DFT results

[HSE06] Mo6SnSe8 (R-3, no. 148): theoretical band-gap energy = 0.00 eV [observed: band gap = 0 eV (PbMo6S8 type, a metal, no gap)]
[HSE06] C5H8O5 (C2, no. 5): theoretical band-gap energy = 6.36 eV
[HSE06] NH4FeCl4 (I41/a): theoretical band-gap energy = 3.64 eV
[HSE06] Np2O2BrCl (P4mm, no. 99): theoretical band-gap energy = 2.37 eV